Calculated properties

formula & symmetry & system & functional & remark & formation energy [eV] \\
\hline
Ta$_{4}$CN & C2/m & neutral H$_{\mathrm{i}}$, 36-atom cell, chemical potentials of the pure elements & HSE06 & doubtful: it includes the strain energy of another functional's geometry & 0.17 \\
Al$_{4}$Ni$_{2}$CoIr & R$\bar{3}$m & neutral Ni$_{\mathrm{Ir}}$, 32-atom cell, chemical potentials of the pure elements & PBEsol & - & 0.39 \\